crystal & space group & system & theory & remark & result \\
\hline
defect chalcopyrite manganese thiogallate & - & - & r2SCAN & - & magnetic moment per atom 0.00 Bohr magnetons per atom \\
Dy$_5$Ga$_2$Sn$_9$ & Immm, orthorhombic & (001) surface plane & r2SCAN & - & surface energy per unit area 0.82 J/m2 \\
AuSr$_2$Te & Cmcm, orthorhombic & - & r2SCAN+rVV10 & - & spin polarization of the current (negative for minority spin) 0.00 %; Fermi velocity (RMS average) 4.98 10⁵ m/s; smallest unscreened plasma frequency for any polarisation direction 0.84 eV; product of bulk resistivity and electron mean free path 32.2 10⁻¹⁶ Ω m²; ρλ along the best axis 20.6 10⁻¹⁶ Ω m²; resistivity times electron mean free path along the axis where the product is largest 266.7 10⁻¹⁶ Ω m² \\
Mg2Sn3O8 & P63mc & - & HSE06 & - & calculated minimum direct energy gap 4.03 eV; density 5.62 g cm⁻³; signed distance to the hull of all other phases (positive above) 64 meV atom⁻¹ \\
CeCmO$_4$ & P4/mmm, tetragonal & - & r2SCAN, harmonic & - & r2SCAN frequency of the lowest optical mode at Γ (negative values denote imaginary frequencies) 125 cm^-1; highest zone-centre mode frequency from r²SCAN, neglecting LO–TO splitting 570 cm^-1; lowest cell-doubling phonon frequency (r2SCAN, negative if imaginary) 67 cm^-1; largest-magnitude imaginary frequency in the r2SCAN phonon spectrum (shown as negative, 0 if none) 0 cm^-1; highest frequency in the r²SCAN phonon dispersion 583 cm^-1; first moment of the normalized r2SCAN phonon density of states 291 cm^-1 \\
Sb$_2$Se & P$\bar{3}$m1, trigonal & - & r2SCAN+D4 & - & calculated energy band gap 0.00 eV \\
HfIr$_2$Rh & P4/mmm, tetragonal & - & r2SCAN & - & calculated energy band gap 0.00 eV \\
ordered Sc$_{0.5}$Ga$_{0.5}$N & Pna2$_1$, orthorhombic & - & r2SCAN & - & compression modulus 164 GPa \\
CsGd$_2$NaS$_4$ & R$\bar{3}$m, rhombohedral & - & HSE06 & - & calculated minimum direct energy gap 3.10 eV \\
lanthanum oxide & P$\bar{3}$m1, trigonal & temperature: 300 & Boltzmann equation in PET-MAD, on a structure that the potential relaxed and DFT didn't & - & relative coherence contribution to the lattice thermal conductivity at 300 K (BTE, machine-learned potential) 7.52 %; fraction of the scattering of heat-carrying phonons arising from four-phonon (4ph) processes at 300 K in a Boltzmann transport calculation with a machine learning interatomic potential (MLIP) 14.2 %; MLIP-BTE mean free path Λ$_{50}$ at 50% thermal conductivity accumulation at 300 K 7.6 nm; phonon thermal conductivity along a at 300 K from the BTE with MLIP force constants 3.88 W/(m·K); lattice thermal conductivity along the b axis at 300 K from the Boltzmann transport equation with a machine-learning potential 3.88 W/(m·K); c-axis lattice thermal conductivity at 300 K from the Boltzmann transport equation with a machine-learned potential 3.17 W/(m·K) \\
GaN$_4$PSi & I2$_1$2$_1$2$_1$, orthorhombic & - & first-order quasi-harmonic phonons in HSE06 (with r2SCAN's k-mesh correction) & - & maximum linear thermal expansion coefficient over all directions at 300 K (HSE06) 2.1 ppm/°C; largest absolute linear thermal expansion coefficient at 300 K (HSE06) 2.1 ppm/°C \\
LiAgCo2O4 & P63/mmc & - & r2SCAN+U & - & magnetic moment per atom 0.00 Bohr magnetons per atom \\
Rh$_2$Te & Fm$\bar{3}$m, cubic & - & r2SCAN & - & mean atomic volume 18.1 Å3/atom \\
sodium trisulfide & C2/c, monoclinic & - & r2SCAN+rVV10 & - & pressure coefficient of the mean refractive index 48.07 10⁻³ per GPa; highest photoelastic stress coefficient 61.7 per TPa; maximum acousto-optic figure of merit M$_2$ for longitudinal waves 131.61 10⁻¹⁵ s³/kg; maximum n⁷p²/(ρv) for Brillouin scattering 4995 10⁻⁹ m² s/kg \\
Br$_3$GeI$_3$Na$_2$Sn & R3, rhombohedral & - & DD-r2SCANH with spin-orbit coupling & - & calculated energy band gap 2.61 eV \\
Cu$_3$Se$_2$TaTe$_2$ & F$\bar{4}$3m, cubic & temperature: 900, doping: 19 & r2SCAN & - & N$_v$*K* for 10¹⁹ electrons/cm³ at T = 900 K 0.6; best-to-worst-axis S²σ ratio at 900 K, at the electron concentration that maximises the best-axis S²σ 1.0; N$_v$*K* (p-type, 10¹⁹ cm⁻³, 900 K) 1.8; p-type PF_best/PF_worst at 900 K and the optimal doping for the best axis 1.0 \\
CsGa3Se5 & P21/c & - & r2SCAN+rVV10 & - & calculated Kane energy at the minimum direct band gap 0.00 eV \\
FeO$_{10}$Pd$_9$ & P2/m, monoclinic & - & r2SCAN+U & - & density 7.80 g cm⁻³; signed distance to the hull of all other phases (positive above) 44 meV atom⁻¹; DOS at the Fermi level 0.16 per eV per atom \\
GeSi7C8 & P63mc & (20-23) surface & r2SCAN & may be polar & surface energy per unit area 3.44 J/m2 \\
Ir$_4$Ti$_3$W & I4/mmm, tetragonal & - & r2SCAN & - & mean atomic volume 14.9 Å3/atom \\
H$_6$Li$_2$Pd & Fm$\bar{3}$m, cubic & - & HSE06 & - & calculated energy band gap 2.96 eV \\
Cl$_4$CsGa$_2$LiS$_2$ & P1, triclinic & - & HSEsol & - & enthalpy of formation -1.46 eV atom⁻¹ \\
bismuth chloride & R$\bar{3}$c, rhombohedral & - & r2SCAN & - & elastic shear modulus 11 GPa; modulus of elasticity 29 GPa \\
As$_2$In$_4$Se$_9$ & P31m, trigonal & - & r2SCAN+rVV10 & - & density 5.89 g cm⁻³; signed distance to the hull of all other phases (positive above) 10 meV atom⁻¹; cohesive energy (E$_{coh}$) 3.22 eV atom⁻¹ \\